Calculated properties

According to r²SCAN, the 24 In atoms in InGaZnO<sub>4</sub> in a low-density amorphous state at 5.53 g/cm³ (pristine, quenched model 7) (remark: such values missed their lab check, which had only other elements; a learned potential made the glass) has a mean size of the quadrupole coupling C_Q of ¹¹⁵In (over all) of 219 MHz, a mean size of the quadrupole coupling C_Q of ¹¹⁵In (over the 15 bonded to 5 O) of 234 MHz and a mean size of the quadrupole coupling C_Q of ¹¹⁵In (over the 8 bonded to 6 O) of 179 MHz.